DFT results

optB88-vdW run on TaNb2MoS8 (#25), neutral S vacancy (V_S) (site 2 of 4), calculated in a cell of 24 atoms finished: density of states within about 0.4 eV of the Fermi level = 0.452 states/eV per atom
r2SCAN run on Sc3InS (#221), neutral H interstitial (H_i), calculated in a cell of 40 atoms finished: largest shift of a host atom = 0.206 Å
r2SCAN+D3(BJ) run on CdAs2 (#92), (001) surface, 10.3 Å thick layer finished: electron affinity = 3.36 eV
optPBE-vdW run on HfPd5Cu2 (C2/m), neutral Pd vacancy (next to 4 Hf and 8 Pd), 32-atom cell, from the pure elements (remark: doubtful: it includes the strain energy of another functional's geometry) finished: formation energy = 1.82 eV